{"compound": "Y2GaAs", "space_group": "Cmcm, No. 63", "method": "r²SCAN", "V/N [Å³/atom]": 24.5}
{"compound": "SrSmNiO4", "space_group": "I4mm, No. 107", "method": "GGA-PBE", "volumetric mass density [g cm⁻³]": 6.77, "energy above the lowest-energy combination of other phases [meV atom⁻¹]": 14, "total density of states (TDOS) at EF [per eV per atom]": 0.18}
{"compound": "Ba2Ni5Ge4", "space_group": "C2/m, No. 12", "method": "r²SCAN", "V/N [Å³/atom]": 19.2}
{"compound": "Hg5Ga2Ge2Se11", "space_group": "P1, No. 1", "method": "r²SCAN", "volumetric mass density [g cm⁻³]": 6.41, "energy above the lowest-energy combination of other phases [meV atom⁻¹]": 35, "cohesive energy Ec [eV/atom]": 2.54}